Calculated properties

monoclinic Ag2CdSeSiTe3 [Cm], (010) facet, 8.8 Å film by TASK → ionization energy 5.48 eV
α-quartz GeO2 [P3121], (10-11) surface, 6.9 Å film by hybrid DFT (HSE06) → ionization energy 8.83 eV
rhombohedral GeMgO6Y2 [R-3], (11-20) facet, 8.1 Å film by DFT (r2SCAN) → ionization energy 6.56 eV
monoclinic C2CeCo [Cc], (010) facet, 5.2 Å film by r²SCAN+rVV10 → ionization energy 3.25 eV
rhombohedral F2O2U [R-3m], freestanding sheet, 1 layer by r²SCAN+D3(BJ) → ionization energy 9.22 eV
Sn2Pt2SSe7 [Cm], sheet, 1 layer by hybrid DFT (HSE06) (remark: doubtful) → ionization energy 6.14 eV
Rh2O3(II)-type In2O3, (010) facet, 8.3 Å film by DFT (LDA) → ionization energy 6.72 eV; vs experimental value: In2O3 (Ia-3): ionisation energy 8.15 eV
monoclinic Mo2STe3 [C2/m], freestanding sheet, 4 layers by rVV10 → ionization energy 4.43 eV
orthorhombic O5RbSr2Ta [Immm], (010) facet, 9.4 Å film by HSE03+SOC → ionization energy 5.55 eV
BeCd4SSe4 [R3m], (11-20) surface, 4.1 Å film by hybrid DFT (HSE06) → ionization energy 6.52 eV
rhombohedral Cd2Mg2S3Te [R3m], (11-20) facet, 6.3 Å film by r²SCAN+rVV10 → ionization energy 5.91 eV
monoclinic S3Sb4Te3 [P2/m], freestanding sheet, 1 layer by HSE06+D3(BJ) → ionization energy 5.18 eV
hexagonal HIOSr [P63mc], (11-20) facet, 6.3 Å film by r²SCAN+D4 → ionization energy 6.04 eV
monoclinic AgInMg2S4 [Cm], (010) facet, 4.1 Å film by hybrid DFT (HSE06) → ionization energy 6.58 eV
monoclinic N2S2Sr5 [C2/m], (010) facet, 9.7 Å film by DFT (PBEsol) → ionization energy 3.03 eV
tetragonal Li4SSe [P4/mmm], (101) facet, 10.0 Å film by DFT (LDA) → ionization energy 4.75 eV